Calculated properties

## T2-MgAl2C2, (10-11)-oriented surface, 7.9 Å film
DFT-PBE results
ionization potential (IP): 3.60 eV